Simulation summary

compound & symmetry & system & functional & average volume per atom [Å3/atom] \\
\hline
InAl4Sb5 & Imm2 & - & DFT-PBEsol & 30.2 \\
LiIrSe2 & R-3m & - & DFT-HSE06 & 18.5 \\
Bi2ScAlO6 & R3 & (0001) plane strained biaxially by +0.75% & DFT-r2SCAN & 12.6 \\
NbVP & P-62m & - & DFT-r2SCAN & 13.9 \\
GaBAsSb & I212121 & - & B3PW91 & 20.3 \\
CH4 & C2/c & at a pressure of 6 GPa & r2SCAN+D3(BJ) & 5.9 \\
Li2TlAsCl6 & R-3 & - & DFT-PBEsol & 25.9 \\
ScRh2Cu & P4/mmm & - & DFT-HSE06 & 14.4 \\